First-principles data

formula, space group, case, theory, remark, result
monoclinic CrYOTe2, #12, 300 K, r2SCAN, "metallic, and in good metals electrons carry most of the heat; the lattice part leaves out scattering by electrons, so may be too high", phonon thermal conductivity (κ_ph) 3.3 W/(m K); lattice thermal conductivity without isotope scattering 3.4 W/(m K); κ_ph with boundary scattering for 100 nm grains 2.5 W/(m K); lattice thermal diffusivity 1.9 mm²/s; C_V 1.76 MJ/(m³ K); anharmonic phonon linewidth as a percentage of phonon frequency (weighted by heat capacity) 1.7
monoclinic CrCaBaF7, #13, 300 K, r2SCAN+U, -, a-axis phonon thermal conductivity κ_ph 1.4 W/(m K); κ_lat (b axis) 1.3 W/(m K); c-axis phonon thermal conductivity k_ph 1.2 W/(m K)
SrSiO3, Pm-3m, at 600 K, r2SCAN, -, phonon thermal conductivity (κ_ph) 8.2 W/(m K); lattice thermal conductivity without isotope scattering 8.2 W/(m K); κ_ph with boundary scattering for 100 nm grains 6.6 W/(m K); lattice thermal diffusivity 2.1 mm²/s; C_V 3.87 MJ/(m³ K); anharmonic phonon linewidth as a percentage of phonon frequency (weighted by heat capacity) 5.0
tetragonal distrontium stannate, #138, 300 K, r2SCAN, -, phonon thermal conductivity (κ_ph) 2.4 W/(m K); lattice thermal conductivity without isotope scattering 2.4 W/(m K); κ_ph with boundary scattering for 100 nm grains 2.1 W/(m K); lattice thermal diffusivity 1.0 mm²/s; C_V 2.32 MJ/(m³ K); anharmonic phonon linewidth as a percentage of phonon frequency (weighted by heat capacity) 4.3